DFT results

## B11 AuTi
r²SCAN+rVV10 results
average DOS within approximately ±0.2 eV of the Fermi level: 0.491 states/eV per atom
mean Fermi speed: 4.506 10⁵ m/s